{"formula": "Y2O2Te", "sg": "I4/mmm", "case": "wavelength: 589", "xc": "HSE06 with independent particles, at 589 nm", "sub-direct-gap refractive index at 589 nm calculated with the HSE06 hybrid functional": 2.61, "optical birefringence at λ = 589 nm calculated from HSE06 bands (provided ħω is below the direct bandgap)": 0.359}